Computed values

1. B20 nickel monosilicide (P213): r²SCAN transport spin polarization (negative if minority spins dominate) 0.00 %, lowest intraband plasma frequency over all polarization directions 2.87 eV, maximum directional plasma frequency ωp,max 2.87 eV, resistivity scaling figure of merit ρ0 × λ 21.8 10⁻¹⁶ Ω m², ρλ along the best axis 21.8 10⁻¹⁶ Ω m², resistivity scaling figure of merit ρ0 × λ (worst axis) 21.8 10⁻¹⁶ Ω m²
2. Ta2FeAl3 (P63/mmc): r²SCAN transport spin polarization (negative if minority spins dominate) 0.00 %, lowest intraband plasma frequency over all polarization directions 2.57 eV, maximum directional plasma frequency ωp,max 2.67 eV, resistivity scaling figure of merit ρ0 × λ 25.7 10⁻¹⁶ Ω m², ρλ along the best axis 24.8 10⁻¹⁶ Ω m², resistivity scaling figure of merit ρ0 × λ (worst axis) 26.2 10⁻¹⁶ Ω m²
3. TiCoCu2 (Pmmn): r²SCAN transport spin polarization (negative if minority spins dominate) 0.00 %, lowest intraband plasma frequency over all polarization directions 2.60 eV, maximum directional plasma frequency ωp,max 2.69 eV, resistivity scaling figure of merit ρ0 × λ 22.7 10⁻¹⁶ Ω m², ρλ along the best axis 21.3 10⁻¹⁶ Ω m², resistivity scaling figure of merit ρ0 × λ (worst axis) 24.2 10⁻¹⁶ Ω m²
4. Re4MnIr5 (Pmma): r²SCAN transport spin polarization (negative if minority spins dominate) 0.00 %, lowest intraband plasma frequency over all polarization directions 1.68 eV, maximum directional plasma frequency ωp,max 5.24 eV, resistivity scaling figure of merit ρ0 × λ 15.7 10⁻¹⁶ Ω m², ρλ along the best axis 9.3 10⁻¹⁶ Ω m², resistivity scaling figure of merit ρ0 × λ (worst axis) 68.2 10⁻¹⁶ Ω m²